Simulation summary

[r2SCAN+rVV10 with HSE06 band edges] SrCuSb (P6_3/mmc), Cu_i: number of unpaired electrons (q = +1) = 0.00, number of unpaired electrons (q = 0) = 1
[r2SCAN with HSE06 band edges] NASICON-type SrZr4(PO4)6, Li_Sr (remark: further charges may be stable): number of unpaired electrons (q = 0) = 1, number of unpaired electrons (q = -1) = 0.00